DFT results

formula	case	method	remark	¹¹⁵In NQCC (C_Q) [MHz]
InGaZnO₄ (amorphous, quench rate = 270 K/ps)	In atom (bonded to 6 O; 3.75 Å from the defect) at an O vacancy (charge 0; the missing O was bonded to 2 In and 1 Ga; nearest metals In at 1.7 Å, In at 2.1 Å, Ga at 2.4 Å, Ga at 3.1 Å and Ga at 3.4 Å)	LAK on r2SCAN geometries	such values missed their lab check, which had only other elements; a learned potential made the glass; the structure isn't a minimum in HSE06	110